gas-phase dissociative ionization e⁻ + Htriaz → (CH3)2CHNNNH⁺ + iPr + 2 e⁻, parent molecule: 1,3-diisopropyltriazene by CCSD(T)//ωB97X-D3(BJ) -> thermochemical threshold at 0 K 10.40 eV